DFT results

clean Mo(110), (1-ethyl-1,4-cyclohexadiene)(ethylbenzene)ruthenium adsorbed, 1.12 nm² supercell by r2SCAN+rVV10 (remark: crowded by its periodic images; the adsorbed molecule has a nearly broken bond) => nearest-neighbour distance from the molecule's Ru to surface Mo 2.43 Å, nearest-neighbour distance from the molecule's C to surface Mo 2.17 Å, max. Δd/d$_{0}$ of the molecule's Ru-C bonds on adsorption 137 %, adsorbate net charge from Bader analysis -1.72 e